Computed values

Crystal & Space group & Case & Functional & Result \\
\hline
Ga$_{2}$TeS$_{2}$ & No. 109 & - & AMSET without the carriers' screening of phonons (r²SCAN's bands fitted to HSE06's, with spin-orbit coupling) & p-type carrier mobility at 900 K computed with AMSET 1 cm2/V·s; maximum p-type power factor at 900 K from AMSET 3.6 μW/(cm K²); AMSET-predicted Seebeck coefficient α at n$_{h}$ = 10¹⁹ cm⁻³ and T = 900 K 574 uV/K; maximum p-type thermoelectric figure of merit at 900 K (assumed κ$_{L}$) 0.29; hole drift mobility along the second-best axis at T = 900 K from AMSET 1 cm2/V·s; intrinsic hole–polar-phonon scattering rate at 900 K 417.9 per ps \\
olivine-type Mg$_{2}$GeSe$_{4}$ & - & - & AMSET without the carriers' screening of phonons (r²SCAN's bands fitted to HSE06's, with spin-orbit coupling) & p-type carrier mobility at 900 K computed with AMSET 2 cm2/V·s; maximum p-type power factor at 900 K from AMSET 3.7 μW/(cm K²); AMSET-predicted Seebeck coefficient α at n$_{h}$ = 10¹⁹ cm⁻³ and T = 900 K 507 uV/K; maximum p-type thermoelectric figure of merit at 900 K (assumed κ$_{L}$) 0.29; hole drift mobility along the second-best axis at T = 900 K from AMSET 1 cm2/V·s; intrinsic hole–polar-phonon scattering rate at 900 K 477.1 per ps \\
PbGeO$_{3}$ & No. 148 & - & AMSET without the carriers' screening of phonons (r²SCAN's bands fitted to HSE06's, with spin-orbit coupling) & p-type carrier mobility at 900 K computed with AMSET 4 cm2/V·s; maximum p-type power factor at 900 K from AMSET 5.7 μW/(cm K²); AMSET-predicted Seebeck coefficient α at n$_{h}$ = 10¹⁹ cm⁻³ and T = 900 K 405 uV/K; maximum p-type thermoelectric figure of merit at 900 K (assumed κ$_{L}$) 0.29; hole drift mobility along the second-best axis at T = 900 K from AMSET 4 cm2/V·s; intrinsic hole–polar-phonon scattering rate at 900 K 448.9 per ps \\
Hg$_{2}$WO$_{4}$ & No. 15 & temperature: 900, bands: hse06, carriers: holes, doping: 19 & AMSET (r²SCAN's bands fitted to HSE06's, with spin-orbit coupling) & p-type carrier mobility at 900 K computed with AMSET 2 cm2/V·s; hole drift mobility along the second-best axis at T = 900 K from AMSET 1 cm2/V·s; fraction of hole scattering due to polar phonons in the pure crystal at 900 K 93 %; intrinsic hole–polar-phonon scattering rate at 900 K 739.9 per ps; AMSET-calculated mobility at 900 K for a hole concentration of 10¹⁹ cm⁻³ 3 cm2/V·s; σ (p = 10¹⁹ cm⁻³, 900 K, AMSET) 4 S/cm \\
Mg$_{3}$CdS$_{4}$ & No. 31 & temperature: 900, bands: hse06, carriers: holes, doping: 19 & AMSET without the carriers' screening of phonons (r²SCAN's bands fitted to HSE06's, with spin-orbit coupling) & p-type carrier mobility at 900 K computed with AMSET 1 cm2/V·s; hole drift mobility along the second-best axis at T = 900 K from AMSET 1 cm2/V·s; fraction of hole scattering due to polar phonons in the pure crystal at 900 K 91 %; intrinsic hole–polar-phonon scattering rate at 900 K 767.9 per ps; AMSET-calculated mobility at 900 K for a hole concentration of 10¹⁹ cm⁻³ 1 cm2/V·s; σ (p = 10¹⁹ cm⁻³, 900 K, AMSET) 1 S/cm \\
BaAg$_{2}$GeS$_{4}$ & No. 152 & - & AMSET without the carriers' screening of phonons (r²SCAN's bands fitted to HSE06's, with spin-orbit coupling) & p-type carrier mobility at 900 K computed with AMSET 4 cm2/V·s; maximum p-type power factor at 900 K from AMSET 1.4 μW/(cm K²); AMSET-predicted Seebeck coefficient α at n$_{h}$ = 10¹⁹ cm⁻³ and T = 900 K 366 uV/K; maximum p-type thermoelectric figure of merit at 900 K (assumed κ$_{L}$) 0.12; hole drift mobility along the second-best axis at T = 900 K from AMSET 4 cm2/V·s; intrinsic hole–polar-phonon scattering rate at 900 K 475.0 per ps \\
CdSnP$_{2}$ chalcopyrite & - & - & AMSET without the carriers' screening of phonons (r²SCAN's bands fitted to HSE06's, with spin-orbit coupling) & p-type carrier mobility at 900 K computed with AMSET 39 cm2/V·s; maximum p-type power factor at 900 K from AMSET 52.3 μW/(cm K²); AMSET-predicted Seebeck coefficient α at n$_{h}$ = 10¹⁹ cm⁻³ and T = 900 K 469 uV/K; maximum p-type thermoelectric figure of merit at 900 K (assumed κ$_{L}$) 1.72; hole drift mobility along the second-best axis at T = 900 K from AMSET 38 cm2/V·s; intrinsic hole–polar-phonon scattering rate at 900 K 75.2 per ps \\
LaAgOS & No. 129 & - & AMSET without the carriers' screening of phonons (r²SCAN's bands fitted to HSE06's, with spin-orbit coupling) & p-type carrier mobility at 900 K computed with AMSET 2 cm2/V·s; maximum p-type power factor at 900 K from AMSET 4.3 μW/(cm K²); AMSET-predicted Seebeck coefficient α at n$_{h}$ = 10¹⁹ cm⁻³ and T = 900 K 500 uV/K; maximum p-type thermoelectric figure of merit at 900 K (assumed κ$_{L}$) 0.32; hole drift mobility along the second-best axis at T = 900 K from AMSET 2 cm2/V·s; intrinsic hole–polar-phonon scattering rate at 900 K 710.2 per ps \\
Ba$_{3}$In$_{2}$Te$_{2}$S$_{4}$ & No. 44 & temperature: 900, bands: hse06, carriers: holes, doping: 19 & AMSET without the carriers' screening of phonons (r²SCAN's bands fitted to HSE06's, with spin-orbit coupling) & p-type carrier mobility at 900 K computed with AMSET 2 cm2/V·s; hole drift mobility along the second-best axis at T = 900 K from AMSET 1 cm2/V·s; fraction of hole scattering due to polar phonons in the pure crystal at 900 K 97 %; intrinsic hole–polar-phonon scattering rate at 900 K 931.1 per ps; AMSET-calculated mobility at 900 K for a hole concentration of 10¹⁹ cm⁻³ 2 cm2/V·s; σ (p = 10¹⁹ cm⁻³, 900 K, AMSET) 3 S/cm \\
CaCd2O3 & Immm & - & AMSET without the carriers' screening of phonons (r²SCAN's bands fitted to HSE06's, with spin-orbit coupling) & p-type carrier mobility at 900 K computed with AMSET 1 cm2/V·s; maximum p-type power factor at 900 K from AMSET 12.5 μW/(cm K²); AMSET-predicted Seebeck coefficient α at n$_{h}$ = 10¹⁹ cm⁻³ and T = 900 K 636 uV/K; maximum p-type thermoelectric figure of merit at 900 K (assumed κ$_{L}$) 0.88; hole drift mobility along the second-best axis at T = 900 K from AMSET 1 cm2/V·s; intrinsic hole–polar-phonon scattering rate at 900 K 777.0 per ps \\
Mg$_{6}$Se$_{5}$S & No. 12 & - & AMSET without the carriers' screening of phonons (r²SCAN's bands fitted to HSE06's, with spin-orbit coupling) & p-type carrier mobility at 900 K computed with AMSET 3 cm2/V·s; maximum p-type power factor at 900 K from AMSET 7.9 μW/(cm K²); AMSET-predicted Seebeck coefficient α at n$_{h}$ = 10¹⁹ cm⁻³ and T = 900 K 519 uV/K; maximum p-type thermoelectric figure of merit at 900 K (assumed κ$_{L}$) 0.50; hole drift mobility along the second-best axis at T = 900 K from AMSET 3 cm2/V·s; intrinsic hole–polar-phonon scattering rate at 900 K 572.2 per ps \\
BaTeS$_{3}$ & No. 62 & - & AMSET without the carriers' screening of phonons (r²SCAN's bands fitted to HSE06's, with spin-orbit coupling) & p-type carrier mobility at 900 K computed with AMSET 1 cm2/V·s; maximum p-type power factor at 900 K from AMSET 3.8 μW/(cm K²); AMSET-predicted Seebeck coefficient α at n$_{h}$ = 10¹⁹ cm⁻³ and T = 900 K 560 uV/K; maximum p-type thermoelectric figure of merit at 900 K (assumed κ$_{L}$) 0.30; hole drift mobility along the second-best axis at T = 900 K from AMSET 1 cm2/V·s; intrinsic hole–polar-phonon scattering rate at 900 K 885.4 per ps \\